[transition-state theory on HSE06-D3(BJ)//r2SCAN+rVV10 (no better than guessing on published processes)] WO₃ (amorphous, OH: 4.1 nm⁻², W native oxide model) vs SiO₂ (amorphous, OH: 4.1 nm⁻²), initial uptake of methoxo(methyl)bis(methylcyclopentadienyl)hafnium with no inhibitor, precursor partial pressure 10 Pa (remark: r2SCAN+rVV10 missed its lab check on sticking probabilities; first steps on ideal surfaces, not a film's selectivity; one patch of a glass that a learned potential made; the reference surface relaxed to a lower form; the slab has a lower form; this approach missed its lab check on selectivity; uptake on oxidised W may be too high): base-10 logarithm of the oxidized-W-to-SiO₂ uptake rate ratio at 150 °C = 0.0, base-10 logarithm of the oxidized-W-to-SiO₂ uptake rate ratio at 250 °C = 0.4, base-10 logarithm of the oxidized-W-to-SiO₂ uptake rate ratio at 350 °C = 1.3